Simulation summary

formula	case	method	remark	electric quadrupole coupling constant C_Q of the ²H nucleus [MHz]	asymmetry parameter η of the electric field gradient tensor
a-InZnO (In:Zn = 1:2)	H atom (of a hydroxyl; nearest O at 0.971 and 2.17 Å; its O has Zn at 2.05 Å (which has 4 O), Zn at 2.12 Å (4 O), In at 2.25 Å (6 O)) at interstitial H (charge +1; as a hydroxyl; nearest metals Zn at 2.4 Å, Zn at 2.5 Å, In at 2.7 Å, In at 2.7 Å and Zn at 3.0 Å)	LAK on r2SCAN geometries	such values missed their lab check, which had only other elements; a learned potential made the glass	0.286	0.04
amorphous In2O3	H atom (neighbours In at 1.94 Å (which has 5 O), In at 2.08 Å (5 O); nearest O at 2.66 and 2.67 Å) at interstitial H (charge -1; as H on metal; nearest metals In at 1.9 Å, In at 2.1 Å, In at 2.9 Å, In at 3.3 Å and In at 3.4 Å)	LAK on r2SCAN geometries	such values missed their lab check, which had only other elements; a learned potential made the glass; usually not the lowest form at this charge	0.052	0.09
amorphous In-Ga oxide (In:Ga = 1:5)	H atom (neighbours Ga at 1.58 Å (which has 4 O), Ga at 1.74 Å (4 O); nearest O at 2.38 and 2.39 Å) at an O vacancy holding one H (charge -1; as H on metal; the missing O was bonded to 3 Ga; nearest metals Ga at 1.6 Å, Ga at 1.8 Å, Ga at 2.5 Å, Ga at 3.4 Å and Ga at 3.6 Å)	r2SCAN	such values missed their lab check, which had only other elements; a learned potential made the glass; metals trap two of the electrons, and in HSE06 such forms are almost never as stable as charge +1	0.112	0.04
a-InZnO (In:Zn = 1:5)	H atom (neighbours Zn at 1.63 Å (which has 3 O), Zn at 1.67 Å (3 O); nearest O at 2.57 and 2.85 Å) at interstitial H (charge -1; as H on metal; nearest metals Zn at 1.6 Å, Zn at 1.7 Å, Zn at 2.9 Å, Zn at 3.2 Å and Zn at 3.2 Å)	r2SCAN	such values missed their lab check, which had only other elements; a learned potential made the glass; usually not the lowest form at this charge; includes a lasting rearrangement of the glass; the sign means little, as η is near 1	0.050	0.94
a-InZnO (In:Zn = 1:1)	H atom (neighbours Zn at 1.59 Å (which has 3 O), Zn at 1.78 Å (3 O); nearest O at 2.58 and 2.63 Å) at an O vacancy with one H 2.2 Å away (charge -1; as H on metal; the missing O was bonded to 2 In and 1 Zn; the metals nearest to the vacant site are In at 1.6 Å, In at 1.8 Å, Zn at 2.3 Å, In at 3.2 Å and In at 3.3 Å)	LAK on r2SCAN geometries	such values missed their lab check, which had only other elements; a learned potential made the glass; the structure isn't a minimum in HSE06; it may ionize in a larger cell; metals trap two of the electrons, and in HSE06 such forms are almost never as stable as charge +1	0.055	0.59
a-InGaO (In:Ga = 3:1)	H atom (neighbours In at 1.74 Å (which has 4 O), In at 2.32 Å (5 O); nearest O at 2.40 and 2.62 Å) at an O vacancy holding one H (charge -1; as H on metal; the missing O was bonded to 4 In; nearest metals In at 1.7 Å, In at 2.3 Å, In at 2.4 Å, In at 2.7 Å and In at 3.2 Å)	HSE06 on r2SCAN geometries	such values missed their lab check, which had only other elements; a learned potential made the glass; it may ionize in a larger cell; metals trap two of the electrons, and in HSE06 such forms are almost never as stable as charge +1	0.051	0.37
a-GaZnO (Ga:Zn = 5:1)	H atom (of a hydroxyl; nearest O at 0.989 and 1.80 Å; its O has Ga at 1.92 Å (which has 5 O), Ga at 1.95 Å (4 O)) at interstitial H (charge +1; as a hydroxyl; nearest metals Ga at 2.4 Å, Ga at 2.4 Å, Ga at 2.4 Å, Ga at 2.5 Å and Ga at 2.9 Å)	LAK on r2SCAN geometries	such values missed their lab check, which had only other elements; a learned potential made the glass	0.215	0.12
amorphous phase of In-Ga-Zn-O with 2:1:2 cation stoichiometry	H atom (of a hydroxyl; nearest O at 0.970 and 2.47 Å; its O has In at 2.12 Å (which has 6 O), In at 2.17 Å (5 O)) at interstitial H (charge -1; as a hydroxyl; nearest metals In at 2.6 Å, In at 2.6 Å, Zn at 2.8 Å, In at 2.9 Å and Zn at 3.1 Å)	r2SCAN	such values missed their lab check, which had only other elements; a learned potential made the glass; it may ionize in a larger cell; metals trap two of the electrons, and in HSE06 such forms are almost never as stable as charge +1	0.289	0.05
amorphous phase of In-Ga-Zn-O with 3:1:1 cation stoichiometry	H atom (of a hydroxyl; nearest O at 0.984 and 1.93 Å; its O has Ga at 1.92 Å (which has 6 O), Zn at 2.03 Å (5 O), In at 2.59 Å (6 O)) at interstitial H (charge +1; as a hydroxyl; nearest metals Ga at 2.4 Å, Zn at 2.4 Å, Zn at 2.7 Å, In at 3.0 Å and In at 3.2 Å)	HSE06 on r2SCAN geometries	such values missed their lab check, which had only other elements; a learned potential made the glass	0.242	0.07
amorphous In-Ga oxide (In:Ga = 1:1)	H atom (of a hydroxyl; nearest O at 0.976 and 2.20 Å; its O has In at 2.16 Å (which has 5 O), In at 2.36 Å (6 O)) at interstitial H (charge +1; as a hydroxyl; nearest metals In at 2.6 Å, In at 2.6 Å, In at 3.0 Å, In at 3.4 Å and In at 3.4 Å)	r2SCAN	such values missed their lab check, which had only other elements; a learned potential made the glass	0.271	0.06
amorphous phase of In-Ga-Zn-O with 1:1:2 cation stoichiometry	H atom (neighbours Zn at 1.69 Å (which has 3 O), Zn at 1.72 Å (3 O); nearest O at 2.60 and 2.84 Å) at an O vacancy holding one H (charge +1; as H on metal; the missing O was bonded to 1 Ga and 3 Zn; nearest metals Zn at 1.8 Å, Zn at 1.8 Å, Zn at 2.2 Å, Ga at 2.7 Å and Zn at 3.3 Å)	LAK on r2SCAN geometries	such values missed their lab check, which had only other elements; a learned potential made the glass	0.056	0.40
amorphous phase of In-Ga-Zn-O with 2:1:3 cation stoichiometry	H atom (of a hydroxyl; nearest O at 1.010 and 1.61 Å; its O has Zn at 2.03 Å (which has 3 O), Zn at 2.10 Å (3 O), Zn at 2.10 Å (4 O)) at interstitial H (charge -1; as a hydroxyl; nearest metals Zn at 2.5 Å, Ga at 2.7 Å, Zn at 2.7 Å, In at 2.9 Å and In at 2.9 Å)	LAK on r2SCAN geometries	such values missed their lab check, which had only other elements; a learned potential made the glass; it may ionize in a larger cell; metals trap two of the electrons, and in HSE06 such forms are almost never as stable as charge +1; includes a lasting rearrangement of the glass	0.171	0.03